KRb3Cd2Cl4Br4 in Amm2 was studied in HSE06 hybrid DFT, where its crystallographic density D<sub>x</sub> equals 3.451 g/cc, its mean nearest-neighbor separation equals 2.895 Å, its cell parameter a equals 7.475 Å, its b equals 7.474 Å, its unit-cell edge length c equals 16.91 Å and its mean bond length at the Rb site for 9-fold coordination equals 3.614 Å.

Pb<sub>4</sub>Sn<sub>2</sub>S<sub>2</sub>TeSe<sub>3</sub> in Amm2, orthorhombic was studied in HSE06 hybrid DFT, where its crystallographic density D<sub>x</sub> equals 7.010 g/cc, its mean nearest-neighbor separation equals 2.839 Å, its cell parameter a equals 6.112 Å, its b equals 6.116 Å, its unit-cell edge length c equals 18.95 Å and its mean bond length at the Se site for 6-fold coordination equals 3.133 Å.

Within GGA-PBEsol, Co<sub>3</sub>PdFe in Cmcm, orthorhombic is found to have a crystallographic density D<sub>x</sub> of 9.730 g/cc, a mean nearest-neighbor separation of 2.455 Å, a cell parameter a of 2.567 Å, a b of 22.09 Å, a unit-cell edge length c of 4.083 Å and a mean bond length at the Fe site for 10-fold coordination of 2.525 Å.

PdInPb in Ima2, orthorhombic was studied in r2SCAN meta-GGA, where its crystallographic density D<sub>x</sub> equals 10.86 g/cc, its mean nearest-neighbor separation equals 2.860 Å, its cell parameter a equals 5.779 Å, its b equals 6.785 Å, its unit-cell edge length c equals 6.685 Å and its mean bond length at the In site for 15-fold coordination equals 3.341 Å.

Within r2SCAN meta-GGA, FeCo<sub>3</sub>Pt<sub>2</sub>Ni<sub>6</sub> in Immm, orthorhombic is found to have a crystallographic density D<sub>x</sub> of 11.61 g/cc, a mean nearest-neighbor separation of 2.495 Å, a cell parameter a of 3.582 Å, a b of 7.296 Å, a unit-cell edge length c of 10.68 Å and a mean bond length at the Pt site for 12-fold coordination of 2.564 Å.

TiSbP<sub>3</sub> in Pm, monoclinic was studied in GGA-PBEsol, where its crystallographic density D<sub>x</sub> equals 4.794 g/cc, its mean nearest-neighbor separation equals 2.364 Å, its cell parameter a equals 5.340 Å, its b equals 3.226 Å, its unit-cell edge length c equals 5.727 Å and its conventional unit-cell parameter β equals 112.8 deg.

La<sub>3</sub>Ag<sub>2</sub>NiGaSn<sub>2</sub> in Amm2, orthorhombic was studied in r2SCAN meta-GGA, where its crystallographic density D<sub>x</sub> equals 7.663 g/cc, its mean nearest-neighbor separation equals 2.900 Å, its cell parameter a equals 4.191 Å, its b equals 13.47 Å, its unit-cell edge length c equals 7.663 Å and its mean bond length at the Sn site for 12-fold coordination equals 3.225 Å.

Within r2SCAN meta-GGA, ordered Al<sub>0.375</sub>In<sub>0.625</sub>P in C2/m, monoclinic is found to have a crystallographic density D<sub>x</sub> of 4.829 g/cc, a mean nearest-neighbor separation of 2.566 Å, a cell parameter a of 13.05 Å, a b of 7.477 Å, a unit-cell edge length c of 6.371 Å and a conventional unit-cell parameter β of 93.17 deg.

CsUO3Br in P21/m was studied in r2SCAN meta-GGA, where its crystallographic density D<sub>x</sub> equals 5.660 g/cc, its mean nearest-neighbor separation equals 2.297 Å, its cell parameter a equals 7.818 Å, its b equals 4.186 Å, its unit-cell edge length c equals 9.242 Å and its conventional unit-cell parameter β equals 104.6 deg.

Within r2SCAN meta-GGA, ordered Zr<sub>2.5</sub>Ti<sub>0.5</sub>Sn in Pm, monoclinic is found to have a crystallographic density D<sub>x</sub> of 7.080 g/cc, a mean nearest-neighbor separation of 2.993 Å, a cell parameter a of 5.682 Å, a b of 5.064 Å, a unit-cell edge length c of 6.043 Å and a conventional unit-cell parameter β of 90.28 deg.

Within r2SCAN meta-GGA, Al3GaP2Sb2 in Pm is found to have a crystallographic density D<sub>x</sub> of 3.853 g/cc, a mean nearest-neighbor separation of 2.444 Å, a cell parameter a of 6.726 Å, a b of 4.097 Å, a unit-cell edge length c of 7.133 Å and a conventional unit-cell parameter β of 90.09 deg.

Within r2SCAN meta-GGA, TaMo2Si4 in Amm2 is found to have a crystallographic density D<sub>x</sub> of 8.134 g/cc, a mean nearest-neighbor separation of 2.617 Å, a cell parameter a of 4.569 Å, a b of 4.567 Å, a unit-cell edge length c of 18.98 Å and a mean bond length at the Mo site for 10-fold coordination of 2.692 Å.

Within r2SCAN meta-GGA, Ti<sub>3</sub>VS<sub>8</sub> in Immm, orthorhombic is found to have a crystallographic density D<sub>x</sub> of 3.250 g/cc, a mean nearest-neighbor separation of 2.351 Å, a cell parameter a of 6.804 Å, a b of 8.225 Å, a unit-cell edge length c of 8.237 Å and a mean bond length at the Ti site for 6-fold coordination of 2.409 Å.

Cs<sub>10</sub>AgAuO<sub>4</sub>Te<sub>2</sub> in I4/mmm, tetragonal was studied in r2SCAN meta-GGA, where its crystallographic density D<sub>x</sub> equals 4.576 g/cc, its mean nearest-neighbor separation equals 2.776 Å, its cell parameter a equals 8.475 Å, its unit-cell edge length c equals 19.73 Å, its mean bond length at the Ag site for 2-fold coordination equals 2.011 Å and its mean bond length at the Au site for 2-fold coordination equals 2.012 Å.

Within HSE06 hybrid DFT, NaLiPb<sub>2</sub>S<sub>3</sub> in Cm, monoclinic is found to have a crystallographic density D<sub>x</sub> of 4.871 g/cc, a mean nearest-neighbor separation of 2.579 Å, a cell parameter a of 13.90 Å, a b of 4.229 Å, a unit-cell edge length c of 6.855 Å and a conventional unit-cell parameter β of 113.8 deg.

Within r2SCAN+D3(BJ), BiSb3S2Se2Te2 in Cm is found to have a crystallographic density D<sub>x</sub> of 6.111 g/cc, a mean nearest-neighbor separation of 2.832 Å, a cell parameter a of 19.80 Å, a b of 4.092 Å, a unit-cell edge length c of 7.092 Å and a conventional unit-cell parameter β of 96.08 deg.

Within r2SCAN meta-GGA, Sc4Si3Ge in Cm is found to have a crystallographic density D<sub>x</sub> of 3.805 g/cc, a mean nearest-neighbor separation of 2.611 Å, a cell parameter a of 8.009 Å, a b of 7.381 Å, a unit-cell edge length c of 5.360 Å and a conventional unit-cell parameter β of 111.9 deg.

Ba5Ta3NbO15 in P3m1 was studied in r2SCAN meta-GGA, where its crystallographic density D<sub>x</sub> equals 7.500 g/cc, its mean nearest-neighbor separation equals 2.096 Å, its cell parameter a equals 5.808 Å, its unit-cell edge length c equals 11.84 Å, its mean bond length at the Ta site for 3-fold coordination equals 1.918 Å and its mean bond length at the Nb site for 3-fold coordination equals 1.842 Å.

Ag2ZnAsSe4 in I-4 was studied in r2SCAN meta-GGA, where its crystallographic density D<sub>x</sub> equals 5.450 g/cc, its mean nearest-neighbor separation equals 2.508 Å, its cell parameter a equals 6.036 Å, its unit-cell edge length c equals 11.24 Å and its mean bond length at the Se site for 4-fold coordination equals 2.557 Å.

Pd<sub>10</sub>CdNi in C2/m, monoclinic was studied in r2SCAN meta-GGA, where its crystallographic density D<sub>x</sub> equals 11.40 g/cc, its mean nearest-neighbor separation equals 2.710 Å, its cell parameter a equals 9.146 Å, its b equals 8.303 Å, its unit-cell edge length c equals 4.807 Å and its conventional unit-cell parameter β equals 99.66 deg.

Lu<sub>2</sub>TaNbO<sub>8</sub> in P2, monoclinic was studied in r2SCAN meta-GGA, where its crystallographic density D<sub>x</sub> equals 8.758 g/cc, its mean nearest-neighbor separation equals 1.967 Å, its cell parameter a equals 5.065 Å, its b equals 5.384 Å, its unit-cell edge length c equals 5.254 Å and its conventional unit-cell parameter β equals 95.86 deg.

Within r2SCAN meta-GGA, ZrTiZn<sub>4</sub>Al<sub>10</sub> in P-1, triclinic is found to have a crystallographic density D<sub>x</sub> of 4.252 g/cc, a mean nearest-neighbor separation of 2.635 Å, a cell parameter a of 5.539 Å, a b of 5.550 Å, a unit-cell edge length c of 8.776 Å and a mean bond length at the Ti site for 12-fold coordination of 2.838 Å.

Bi2SSeTe in Pm was studied in HSE06+D3, where its crystallographic density D<sub>x</sub> equals 7.249 g/cc, its mean nearest-neighbor separation equals 2.864 Å, its cell parameter a equals 7.206 Å, its b equals 4.168 Å, its unit-cell edge length c equals 10.24 Å and its conventional unit-cell parameter β equals 102.1 deg.

In<sub>5</sub>SbTe<sub>9</sub> in P31m, trigonal was studied in r2SCAN+D3(BJ), where its crystallographic density D<sub>x</sub> equals 6.353 g/cc, its mean nearest-neighbor separation equals 2.903 Å, its cell parameter a equals 7.354 Å, its unit-cell edge length c equals 10.29 Å, its mean bond length at the Sb site for 6-fold coordination equals 3.068 Å and its mean bond length at the In site for 6-fold coordination equals 3.011 Å.

In the lab, MgGa2O4 (inverse spinel, Fd-3m) shows a density of 5.33 g/cm³. MgGa<sub>2</sub>O<sub>4</sub> in R3m, rhombohedral was studied in r2SCAN meta-GGA, where its crystallographic density D<sub>x</sub> equals 5.276 g/cc, its mean nearest-neighbor separation equals 1.931 Å, its cell parameter a equals 5.880 Å, its unit-cell edge length c equals 14.37 Å and its mean bond length at the Ga site for 4-fold coordination equals 1.954 Å.

AgAu<sub>5</sub>Sn<sub>4</sub>Sb<sub>4</sub> in P-1, triclinic was studied in GGA-PBEsol, where its crystallographic density D<sub>x</sub> equals 10.23 g/cc, its mean nearest-neighbor separation equals 2.740 Å, its cell parameter a equals 6.720 Å, its b equals 6.795 Å, its unit-cell edge length c equals 8.474 Å and its mean bond length at the Au site for 7-fold coordination equals 2.825 Å.

Ga<sub>4</sub>As<sub>3</sub>N in Pm-3m, cubic was studied in r2SCAN meta-GGA, where its crystallographic density D<sub>x</sub> equals 6.363 g/cc, its mean nearest-neighbor separation equals 2.566 Å, its mean bond length at the N site for 6-fold coordination equals 2.566 Å and its mean bond length at the As site for 6-fold coordination equals 2.566 Å.

Within r2SCAN meta-GGA, Pd<sub>6</sub>AuSn in P-6m2, hexagonal is found to have a crystallographic density D<sub>x</sub> of 12.55 g/cc, a mean nearest-neighbor separation of 2.800 Å, a cell parameter a of 5.610 Å, a unit-cell edge length c of 4.633 Å and a mean bond length at the Pd site for 12-fold coordination of 2.815 Å.

Within r2SCAN meta-GGA, La8SbAs4S3 in R-3m is found to have a crystallographic density D<sub>x</sub> of 5.842 g/cc, a mean nearest-neighbor separation of 3.044 Å, a cell parameter a of 8.686 Å, a unit-cell edge length c of 21.26 Å, a mean bond length at the As site for 6-fold coordination of 3.053 Å and a mean bond length at the Sb site for 6-fold coordination of 3.135 Å.

Within GGA-PBEsol, Cs<sub>2</sub>AgPbBr<sub>3</sub>Cl<sub>3</sub> in Fmm2, orthorhombic is found to have a crystallographic density D<sub>x</sub> of 4.799 g/cc, a mean nearest-neighbor separation of 2.877 Å, a cell parameter a of 10.62 Å, a b of 11.11 Å, a unit-cell edge length c of 10.88 Å and a mean bond length at the Cl site for 2-fold coordination of 2.657 Å.

Sr4Zn8SnGeSi6 in I-42m was studied in r2SCAN meta-GGA, where its crystallographic density D<sub>x</sub> equals 5.152 g/cc, its mean nearest-neighbor separation equals 2.663 Å, its cell parameter a equals 6.129 Å, its unit-cell edge length c equals 21.16 Å, its mean bond length at the Ge site for 4-fold coordination equals 2.564 Å and its mean bond length at the Sn site for 4-fold coordination equals 2.698 Å.

Within r2SCAN meta-GGA, ordered Ta<sub>0.375</sub>Nb<sub>0.625</sub>Co in Cm, monoclinic is found to have a crystallographic density D<sub>x</sub> of 10.86 g/cc, a mean nearest-neighbor separation of 2.526 Å, a cell parameter a of 9.972 Å, a b of 7.856 Å, a unit-cell edge length c of 6.577 Å and a conventional unit-cell parameter β of 118.6 deg.